the reaction CH3N(C)CH2* + O* → CH3N(C)CH* + OH* on W(110) by rev-vdW-DF2 (remark: this method missed its lab check) -> activation barrier from the separately adsorbed reactants 1.49 eV
CH3O* on PhEt-covered Ru(0001) (1.3 PhEt nm⁻²), 1.59 nm² cell, PhEt: ethylbenzene by r2SCAN+rVV10//rev-vdW-DF2 (remark: the same calculation in rev-vdW-DF2 missed its lab check on clean surfaces; the clean surface's cell may differ in width) -> change in adsorption energy from the clean surface (positive if weaker) 0.19 eV
InAs (F-43m) with S on 3.7% of the As sites (6.6×10²⁰ cm⁻³), periodic array of neutral dopants, at the undoped r2SCAN+rVV10 lattice, no spin-orbit coupling by LAK on r2SCAN geometries (remark: not checked against measurements) -> calculated band gap of the undoped host 0.587 eV
AlMe2Cl adsorbed on bare Nb(110), coverage 0.81 per nm², intact by r2SCAN+rVV10 (remark: at best metastable, as a reacted form is lower in r2SCAN+rVV10) -> largest change in C-H bond length on adsorption 0.035 Å
zincblende InP, silicon at the indium position (Si_In), charge +1, no free-carrier scattering, 1e20 defects/cm³ by r2SCAN + T-matrix and Boltzmann transport (remark: this method missed its lab check on dopants that give free carriers) -> lattice thermal conductivity at 300 K (with only the defect's mass change) 35.7 W/(m K)
reaction TaF* + H* → Ta* + HF* on N-terminated ε-TaN(10-11) by r2SCAN+rVV10//rev-vdW-DF2 (remark: the same calculation in rev-vdW-DF2 missed its lab check; freeing the products takes more than this barrier; a reactant or product has no intact minimum) -> activation barrier from the separately adsorbed reactants 3.79 eV
asymmetric Σ3 [1-10] tilt boundary of a (22-1)/(001) bicrystal of bcc Ta by LAK + Landauer transport (remark: the same calculation in r2SCAN missed its lab check) -> specific resistance 0.580 fΩ m², mean electron reflection probability (incident from the (22-1) grain) 48.1 %, mean electron reflection probability (incident from the (001) grain) 50.0 %, Landauer conductance per area 0.8462 ×10¹⁵ S/m²
α-cristobalite SiO2(101) with 4.9 single silanols per nm², etch step (*O)SiF3 + NH3(g) → *OH + SiF3(NH2)(g) (NH3 breaking the last Si-O back bond; once the site has reacted with 2 HF), 1.63 nm² cell by rev-vdW-DF2//r2SCAN+rVV10 (remark: r2SCAN+rVV10 missed its lab check on barriers; a higher saddle may lie on the way; a lower path may exist) -> activation barrier (from the adsorbed state) 1.43 eV, transition-state energy (relative to the separated reactants) 0.52 eV, reverse barrier (from the adsorbed products) 0.62 eV, overall barrier (largest rise from any state to a later one, desorption included) 1.48 eV
clean Ge(001)-2×1, band of the antisymmetric Si-H stretch of SiH3 bonded to Si (one mode per cell) at the reacting site after the step Si2H6(g) → Si2H5* + H* (at neighbouring atoms of two dimers in one row (bare Ge and bare Ge)), 2.6 nm² cell by GGA-PBEsol (remark: not checked against measurements; the product may have lower forms; rough, from few k-points) -> infrared intensity (per cell, summed over both in-plane directions) 19 km/mol
amorphous InGaZnO4 of low density (5.53 g/cm³), In atom (bonded to 6 O; 2.90 Å from the defect) at interstitial H (charge +1; as a hydroxyl; nearest metals Ga at 2.3 Å, In at 2.8 Å, In at 2.9 Å, In at 3.2 Å and In at 3.3 Å) by r²SCAN (remark: such values missed their lab check, which had only other elements; a learned potential made the glass) -> quadrupole coupling C_Q of ¹¹⁵In -95 MHz, field-gradient asymmetry η 0.69
CoSi2 (space group Fm-3m, no. 225), unsupported Ø 0.87 nm nanowire with [110] axial orientation, made, 18 atoms per repeat, as Co6Si12, 300 K, current along the wire by PBEsol on rescaled r2SCAN geometries (remark: not checked against measurements) -> ballistic conductance 5.07 G₀, ballistic conductance per cross-sectional area 0.657 ×10¹⁵ S/m², ratio to the bulk's ballistic conductance per area 0.817, ratio to the bulk's conductivity (at the same constant relaxation time) 0.510
cubic Y2O3 (space group Ia-3, no. 206), zirconium at the yttrium position (Zr_Y), on the 8a site with 6 O neighbours at a mean 2.28 Å by HSE06 (remark: less sure for a partly filled d or f shell; a lower state may be missing; the carriers may be the host's own; a charge may not be stable; the host's gap may be too narrow; this method missed its lab check) -> transition level above valence band (0/-1) 5.43 eV, transition level below conduction band (0/-1) 0.23 eV
otherwise H-covered Si(110), band of the Si-H stretch of SiH bonded to Ge and two Si (one mode per cell) at the reacting site before the step Cl* + H* → HCl(g) (at two bonded surface atoms (Si-Cl and Ge-H)), 1.3 nm² cell by r2SCAN+rVV10 -> harmonic wavenumber 2157 cm-1, anharmonic wavenumber (Morse estimate) 2077 cm-1, harmonic wavenumber with D in place of H 1551 cm-1
an extra Rh atom in amorphous Hf41Si11N48, relaxed from the largest voids, mean over sites by RPBE on r2SCAN geometries (remark: the same calculation in r2SCAN missed its lab check; a learned potential made the glass; single hops understate the barrier to diffusion) -> barrier of the easiest single hop 1.30 eV, solution energy at the easiest hop's saddle (against bulk Rh) 0.80 eV
amorphous Si3N4 with 4.3 NH2 and 4.3 NH per nm², reaction [C5HF6O2]* + Hf(NMe2)4 → NMe2* + [C5HF6O2]Hf(NMe2)3 (Hf(NMe2)4 = tetrakis(dimethylamido)hafnium) at a full inhibitor layer of hexafluoroacetylacetone (enol) (bound by Hhfac + NH2* → C5HO2F6* + NH3; 1.7 per nm²), less one molecule per cell,, 1.16 nm² cell, gas at 10 Pa by transition-state theory on r2SCAN+rVV10 (remark: not checked against measurements; from a constrained structure, not a true saddle; its edge-sharing tetrahedra may be unusually reactive; one patch of a glass that a learned potential made; the slab has a lower form; with estimated vibrations) -> log10 of the net rate per site in s⁻¹, ignoring competing reactions (150 °C) -22.1, log10 of the net rate per site in s⁻¹, ignoring competing reactions (250 °C) -18.8, log10 of the net rate per site in s⁻¹, ignoring competing reactions (350 °C) -16.5
a layer of atomic N on the Rh(111) surface, 5.3 N atoms/nm² by rev-vdW-DF2 (remark: this method missed its lab check on pure metals) -> mean adsorption energy per N atom (N taken from gaseous NH3 minus 3/2 H2, negative if exothermic) 0.45 eV
a parallel bilayer of H-MoTe2 sliding from AbA BcB to AbA CaC stacking, under a vertical pressure of 0.5 GPa, sites lettered from the bottom, anions in capitals by optB86b-vdW (remark: not checked against measurements; sensitive to the choice of valence shells) -> sliding barrier 27.08 meV per unit cell, sliding barrier per area 2.526 meV/Å², peak interlayer shear stress 630 MPa
clean RuAl(110) surface, C atom (bonded to 2 H and C, and to Ru of the surface) of intact adsorbed GaEt3, coverage 1.00 per nm² by PBEsol ΔSCF on r2SCAN+rVV10 geometries (remark: its lab check passed, but had no case like this; partly dissociated, with a bond stretched by over 18%; at best metastable, as a reacted form is lower) -> core-level C 1s binding energy (from the Fermi level, calibrated to one measured line) 283.96 eV
the gas-phase reaction IrCl(CO)2 + H2 → IrH(CO)2 + HCl by transition-state theory on PBE0-D3(BJ) (remark: not checked against measurements; the saddle lies below the separated products; oxidative addition wasn't searched) -> log10 of the rate per molecule in s⁻¹ under 100 Pa of the co-reactant (200 °C) -2.9, log10 of the rate per molecule in s⁻¹ under 100 Pa of the co-reactant (300 °C) -0.9, log10 of the rate per molecule in s⁻¹ under 100 Pa of the co-reactant (400 °C) 0.5
RhSi (space group Pnma), (201) surface, outer planes as cut: Si/Rh/RhSi/RhSi at depths of 0.0/0.3/0.6/1.6 Å, axes: 5.6 × 3.1 × 6.4 Å by rev-vdW-DF2 (remark: not checked against measurements) -> work function 4.88 eV
AlMe3 adsorbed on hydroxylated α-Al2O3(0001), with 15.3 bridging OH per nm², coverage 0.73 per nm², intact by r2SCAN+rVV10 (remark: not checked against measurements; counts from the monomer, though the vapour can be largely dimers) -> adsorption energy (negative if bound) -1.71 eV
AlN(10-10) slab with a single H adsorbed on every top-layer N and a single OH on every top-layer Al, band of the bend of NH bonded to three Al (10 modes per cell), 0.9 nm² cell by r2SCAN+rVV10 (remark: not checked against measurements) -> infrared intensity (per cell, field normal to the surface) 22 km/mol
Mo (space group Im-3m, no. 229), W impurity on the (110) surface, unreconstructed, with the step along [1-11], on the vicinal (5 4 -1) surface with terraces 11.5 Å wide, one W per 8.1 Å of step by RPBE on rescaled PBEsol geometries (remark: not checked against measurements) -> binding energy to the step (from its best terrace site to its best step site, positive if it gathers at steps) 0.13 eV, change in the step energy per length (on moving the W from the terrace to the step) -15 meV/Å, log10 of the ratio of its best step site's occupancy to its best terrace site's (dilute Boltzmann estimate at 25 °C) 2.1, log10 of the ratio of its best step site's occupancy to its best terrace site's (dilute Boltzmann estimate at 200 °C) 1.3, log10 of the ratio of its best step site's occupancy to its best terrace site's (dilute Boltzmann estimate at 400 °C) 0.9
gaseous Ru(OH)2, name: dihydroxoruthenium by CCSD(T)//ωB97X-D3(BJ) (remark: not checked against measurements) -> vertical ionization energy 9.18 eV, vertical electron affinity 1.47 eV, adiabatic electron affinity 1.64 eV, anion vertical detachment energy 1.73 eV